{"compound": "InCu31Ba16O32", "space_group": "C2/m, no. 12", "method": "HSE06", "formation energy [eV atom⁻¹]": -1.41}
{"compound": "WC-type NbN", "system": "Al in an interstitial position (Al(i))", "method": "r2SCAN", "binding energy of a single interstitial Al atom [eV]": -7.78, "intercalation voltage for one added Al atom [V]": -2.59, "ΔV on adding one Al atom [Å3]": 15.2, "total magnetic moment of the cell with one extra Al atom relative to the pristine cell [μB]": 0.00}
{"compound": "MnRb2Te2", "space_group": "Ibam, no. 72", "method": "r2SCAN", "calculated band gap [eV]": 2.64}
{"compound": "Ca7Ge6", "space_group": "Pnma, no. 62", "method": "r2SCAN", "remark": "the magnetic order is undecided", "maximum local moment m_max [μB]": 0.06, "μ_0M_s [T]": 0.02, "absolute spin polarisation at the Fermi level [%]": 33}
{"compound": "Mo8ZnCa7Sr8Ba8O48", "space_group": "F-43m, no. 216", "method": "HSE06", "calculated band gap [eV]": 3.41}
{"compound": "K2PdO2", "space_group": "Immm", "system": "neutral O vacancy, O-rich", "method": "r2SCAN", "E_f [eV]": 3.34}
{"compound": "Hf2S3", "space_group": "C2/m, no. 12", "method": "r2SCAN", "volumetric mass density [g/cm³]": 7.61, "formation energy with respect to competing phases [meV per atom]": 5, "E_coh per atom [eV atom⁻¹]": 6.08, "DOS at EF [per eV per atom]": 0.40}
{"compound": "Mn2FeZnN", "space_group": "P4/mmm", "system": "(111) surface", "method": "r2SCAN", "γ_surf [J/m2]": 1.78}